First-principles data

Within DD-PBE0, interstitial O in a-InGaZnO4 cooled at a rate of 3 K ps⁻¹ (at a site where it rests at charge 0 as a peroxide ion, with O bonded to In at 2.19 Å, In at 2.22 Å, Zn at 2.26 Å, and O bonded to Ga at 2.10 Å, Zn at 2.11 Å, Fermi level at the conduction band minimum, against ½O2) (remark: a learned potential made the glass; not checked against measurements, and a related check on crystals missed; one site in one model) is found to have a formation energy in charge state 0 of 1.01 eV and a formation energy in charge state -2 of -1.98 eV.